First-principles data

Within HSE12s, In2Ir2YMg (P-3m1, no. 164) is found to have a computed bandgap of 0.0 eV.
Ruddlesden-Popper Zn2K3F7 (ε_biax = +1.6% in the (100) plane) was studied in r2SCAN meta-GGA, where its strain energy per atom equals 2.673 meV/atom and its direction-averaged in-plane stress σip (positive for tension) equals 1.791 GPa.
Within DFT (PBEsol), Ag3Te2 (P4mm, no. 99) (remark: without LO-TO splitting) is found to have a highest Γ-point phonon frequency of 159 cm⁻¹.
Within rVV10, Si2Te (Cmcm) (remark: without LO-TO splitting) is found to have a highest Γ-point phonon frequency of 469 cm⁻¹.
ZnAuY4 (P4/mmm, no. 123) was studied in SCAN+rVV10, where its average DOS within approximately ±0.2 eV of the Fermi level equals 1.301 states/eV per atom.
Within GLLB-SC, Ga2InN3 (I-4m2, no. 119) (uniaxial strain ε = +1.5% along [001]) is found to have a computed smallest direct gap of 1.467 eV.
Within r2SCAN meta-GGA, Zn4SSe2Te (I-4) is found to have an E_form of -0.8 eV per atom.
GaOsSr2 (R3m, no. 160) was studied in WC+SOC (remark: doubtful), where its average electron speed at the Fermi level equals 3.318 10⁵ m/s.
Within DFT (PBEsol), Cu2SiTe3 (Cmc21, no. 36) (remark: doubtful: the gap is so narrow that the bands may be inverted) is found to have an effective mass of electrons of 0.34 m_e.
Within GW (G0W0 from PBEsol), fluorine (P63/m, no. 176) (pressurized to 2 GPa) is found to have a computed bandgap of 10.3 eV.
wolframite-type ScNbO4 (P2/c) (+3% biaxial strain in the (001) plane, other dimensions held) was studied in DFT (PBEsol) (remark: without LO-TO splitting), where its highest Γ-point phonon frequency equals 759 cm⁻¹.
Cu2Pd (C2/m, no. 12) was studied in PET-OMat-S (machine-learned potential), where its atomic volume equals 13 Å³ per atom.
Within r2SCAN meta-GGA, Rh6Sc2B (Fm-3m, no. 225) is found to have an average DOS within approximately ±0.2 eV of the Fermi level of 0.602 states/eV per atom.
Experimentally, Mg2GeO4 (spinel, Fd-3m) has an optical gap of 5.1 eV (film, spectroscopic ellipsometry). Mg2GeO4 (Fd-3m) was studied in HSE06 hybrid DFT, where its computed bandgap equals 5.3 eV.
silver thioarsenate (Pmn21, no. 31) was studied in HSE06 hybrid DFT, where its E_form equals -0.2 eV per atom.
ScInAl2N4 (P-4m2) was studied in PET-OMat-S+D3(BJ) (machine-learned potential), where its lowest zone-center optical phonon frequency (negative if imaginary) equals 117.2 cm⁻¹, its isotropic average of the lattice thermal conductivity tensor at 300 K equals 61.23 W m-1 K-1, its basal-plane (⊥ c) lattice thermal conductivity at T = 300 K equals 79.30 W m-1 K-1, its c-axis κ_lat at 300 K equals 25.10 W m-1 K-1 and its direction-averaged lattice contribution to the thermal conductivity at 300 K with every element isotopically pure equals 61.46 W m-1 K-1.
Within rigid-ion Morse (force field), Zn2MgO3 (P3m1, no. 156) (pressurized to 10 GPa) is found to have an atomic volume of 11 Å³ per atom.
Within DFT (PBEsol), SnGe3S2Se2 (R3m, no. 160) (ε_biax = -1.5% in the (0001) plane) is found to have an atomic volume of 21 Å³ per atom.
Within rev-vdW-DF2, In2PdHf (P4/mmm, no. 123) is found to have a Debye temperature from elastic wave velocities of 246.0 K.
B3PSb2 (P3m1, no. 156) was studied in DFT (PBEsol), where its computed bandgap equals 0.0 eV.
AlScN2 (C2/m, no. 12) (uniaxial strain ε = +1% along [100]) was studied in PET-OMAD-S (machine-learned potential), where its atomic volume equals 10 Å³ per atom.
Within r2SCAN meta-GGA, CuSbS (Pnma) (on the lattice of CuSbSe) is found to have a mean NN distance of 2.397 Å and a S-site bond length averaged over the 4 nearest neighbours of 2.416 Å.
Ca2Na2PAs (P4mm, no. 99) was studied in DFT (PBEsol), where its effective mass of electrons equals 0.22 m_e.
Within DFT-LDA, Sn2Sc (Cmcm, no. 63) is found to have an E_form of -0.5 eV per atom.